Compound; Symmetry; Method; Result
CdSO3 (cadmium sulfite); R-3, No. 148; r2SCAN + spin-orbit coupling; "hole-band spin splitting 0.00 meV; spin-splitting parameter α of the valence band 0.00 eV Å; CB spin splitting 0.00 meV; linear spin-splitting coefficient of the conduction band 0.00 eV Å"
C10H6Br2Cl2CuI2N2; C2/c, No. 15; r2SCAN+rVV10; "EFG tensor eigenvalue Vzz for Cu -9.70 ×10²¹ V/m²; asymmetry parameter of the electric field gradient at Cu 0.56; magnitude of the Cu quadrupole coupling constant 51.6 MHz; highest Cu NQR frequency 27.1 MHz; EFG tensor eigenvalue Vzz for N -4.90 ×10²¹ V/m²; asymmetry parameter of the electric field gradient at N 0.28"
HfSc2Sb3; I4/mmm, No. 139; r2SCAN+rVV10; "σ_abs/V for a small spherical nanoparticle in water at λ = 400–700 nm 12 μm²/μm³; σ_abs/V for a small spherical nanoparticle in water at λ = 700–1350 nm 7.5 μm²/μm³"
Rb2ZnGeCl6; R-3; r2SCAN+rVV10; volume per atom 25.8 Å^3/atom